Computed values

HSE06 at r2SCAN's lattice predicts that the B–B complex (B_Si–B_Si) in α-quartz SiO2 [#154] (charge -1, C1 symmetry, local vibrational mode: the 3rd highest of 3, shared by the defect's B and B, in a phonon gap) (remark: its lab check passed, but had no case like this; may lie within the host's longitudinal optical band) has a harmonic wavenumber of 918 cm-1.
r2SCAN ΔSCF on r2SCAN+rVV10 geometries gives a C atom (in C12H33HfN4; bonded to 3 H and C; C-C 1.53 Å; one of 3 alike) of reacted Hf(NEtMe)4 (turned into C12H33HfN4 (with H from the slab, on O)) on Si(100)-(2×1), with one OH and one H on each dimer, and every OH on the same side of the row (coverage 0.42 per nm²) (remark: not checked against measurements; other products may be lower) a core-level C 1s binding-energy shift (relative to C bonded to 3 H and C in gaseous Hf(NEtMe)4) of -0.46 eV, an initial-state part of the C 1s shift (relative to C bonded to 3 H and C in gaseous Hf(NEtMe)4) of 0.31 eV and a final-state (screening) part of the C 1s shift (relative to C bonded to 3 H and C in gaseous Hf(NEtMe)4) of -0.77 eV.
r2SCAN+rVV10 gives initially bare amorphous InGaZnO4, after replacing 7.7 O per nm² by 2 Cl each (1.16 nm² cell) (remark: a rebuilt layer, which a real surface needn't reach; from a provisional projection; one patch of a glass that a learned potential made) a mean Cl-Ga ICOHP (added Cl bonded to 1 Ga) of -7.39 eV and a mean Cl-Ga bond order ICOBI (added Cl bonded to 1 Ga) of 0.96.
B2GP-PLYP-D3(BJ)//ωB97X-D3(BJ) gives the dipolar dissociation (DD) channel e⁻ + CHClBrI → Cl⁻ + [CHBrI]⁺ + e⁻ (gas phase) (remark: not checked against measurements) a thermochemical threshold energy at 0 K of 7.42 eV.
PBE0-D3(BJ)//ωB97X-D3(BJ) gives the gas-phase dissociation Ru(CO)4(N2) → Ru(CO)3(N2) + CO (remark: not checked against measurements) a bond dissociation energy at 0 K of 1.26 eV.
HSE gives a F-for-O substitution (F_O) in theta-Al2O3 (charge 0, spin 1/2, on the O site with 3 Al at a mean 1.79 Å, about Cs symmetry, nucleus: F with 3 Al at 1.81 to 1.98 Å, part of the defect, 1.97 Å from the atom with the most spin) (remark: this charge is never the stable one) a net spin on the atom (in its Voronoi cell) of 0.109 electrons, a net s spin on the atom (in its PAW sphere) of 0.017 electrons and a net p spin on the atom (in its PAW sphere) of 0.043 electrons.
ωB97M-V/C-PCM//B3LYP-D4 gives the Si–H bond-breaking reaction of the model silicon cluster SiH(SiH3)2-H with H2F3⁻ in water (3 extra explicit H2O, [etchant] = 1 M, associative pathway) (remark: this method missed its lab check) a Gibbs energy barrier at 25 °C (largest rise from the reactants or any minimum reached first) of 90.2 kJ/mol and a log10 of the Eyring rate per bond in s⁻¹ (25 °C, 1 mol/L of etchant) of -3.0.
optB88-vdW//rev-vdW-DF2 predicts that cyclo[C(CHCH)CHCHCHCH]_ads → cyclo[C(CHC)CHCHCHCH]_ads + H_ads at the molybdenum (110) surface (remark: not checked against measurements) has a reaction energy (each species adsorbed separately) of -0.25 eV.
r2SCAN+rVV10//rev-vdW-DF2 gives the reaction cyclo[CH(O)CHCHCHCHCH]* → cyclo[CCHCH(O)CHCHCH]* + H* on Ru(0001) (remark: the same calculation in rev-vdW-DF2 missed its lab check) an activation barrier from the adsorbed reactant of 0.87 eV.
harmonic transition-state theory on rev-vdW-DF2 predicts that the reaction NHN* → N2* + H* on Hf/N-terminated HfN(100) (remark: this method missed its lab check on barriers; the program warned about an electronic state) has a log10 of the forward rate constant in s⁻¹ (200 °C) of 5.3, a log10 of the forward rate constant in s⁻¹ (300 °C) of 6.6, a log10 of the forward rate constant in s⁻¹ (400 °C) of 7.6 and a log10 of the backward rate constant in s⁻¹ (300 °C, per site at unit coverages) of 1.5.
optB88-vdW//r2SCAN+rVV10 gives the reaction N-H* + Ru(tmm)(CO)3 → N-Ru(CO)3(tmm·H)* (Ru(tmm)(CO)3 = tricarbonyl(trimethylenemethane)ruthenium) at a full inhibitor layer of hexafluoroacetylacetone (enol) (bound by Hhfac + NH2* → C5HO2F6* + NH3; 1.7 per nm²) on amorphous Si3N4 with 4.3 NH2 and 4.3 NH per 100 Å² of surface (in-plane cell area 1.16 nm²) (remark: not checked against measurements; from a constrained structure, not a true saddle; its edge-sharing tetrahedra may be unusually reactive; one patch of a glass that a learned potential made; the slab has a lower form) a transition-state energy (relative to the separated reactants) of 2.06 eV, an activation barrier (from the adsorbed state) of 2.74 eV and a shift of the transition-state energy by the inhibitor (inhibited less uninhibited surface, each at its best site) of 1.93 eV.
r2SCAN+rVV10 predicts that the reaction HF(g) → HF(surface, split or whole) on hydroxyl-terminated m-HfO2 (-111), 2.3 terminal plus 2.3 bridging OH per nm², at a HF coverage of 6.1 per nm² (1.31 nm² slab cell) (remark: not checked against measurements; a rebuilt layer, which a real surface needn't reach) has a mean reaction energy (from zero up to this coverage) of -1.67 eV and a mean reaction energy (from 4.6 per nm² up to this coverage) of -1.15 eV.
HSE gives an unsaturated bond on a Ga atom bonded to three N atoms, close to the interface of SiO2 on the polar faces of GaN (0.7 Å into the GaN from interface 1, the Ga face, (0001), of GaN against SiO2, total charge 0, reaction: Ga-H + H′2 → Ga-H′ + HH′) (remark: one path at one site in one model; an end point may not be fully relaxed; more than one step, with one saddle converged; not checked against measurements) a forward barrier of 0.65 eV.
r2SCAN+rVV10 predicts that Ti(OEt)4 adsorbed on bare Cu(111) (non-dissociative adsorption, θ = 0.67 nm⁻²) has a deformation energy of the surface of 0.14 eV, a deformation energy of the adsorbate of 0.24 eV, an interaction energy of the deformed adsorbate and surface of -2.01 eV and a nonlocal dispersion term of the adsorption energy of -0.90 eV.
B2GP-PLYP-D3(BJ)//ωB97X-D3(BJ) predicts that the gas-phase dissociative ionization e⁻ + Ti(O)H → TiH⁺ + O + 2 e⁻ (remark: not checked against measurements) has a thermochemical threshold energy at 0 K of 13.70 eV.
HSE predicts that vacancy-mediated Si diffusion on the Zr sublattice in monoclinic ZrO2 [#14] (path: the lowest for long-range travel within one plane, charge -4) (remark: a rival form or path lies close; not checked against measurements) has a migration volume (positive if pressure raises the barrier) of -11.9 Å³, a slope of the migration barrier with tensile biaxial strain in the (001) plane of 117 meV/% and a slope of the migration barrier with tensile strain under uniaxial stress along [100] of -4 meV/%.
r2SCAN+rVV10 predicts that HCOOH adsorbed on bare W(110) surface (in-plane cell area 1.13 nm²) has a change in the cell's dipole moment on adsorption (positive if its positive end points outward) of 0.33 e Å, a change in work function on adsorption of -0.55 eV, a zero-point correction to the adsorption energy of 0.01 eV and a harmonic entropy of adsorption (250 °C, 1 bar) of -192 J/(mol K).
ωB97M(2)//PBE0-D3(BJ) predicts that the gas-phase reaction Al(C2H5)2Cl → Al(C2H5)2 + Cl (remark: not checked against measurements) has a reaction enthalpy at 298 K of 513.8 kJ/mol.